Simulation summary

r2SCAN run on AlGe9Si2 in P-1, far pair finished: shortest distance between the two Al atoms = 4.591 Å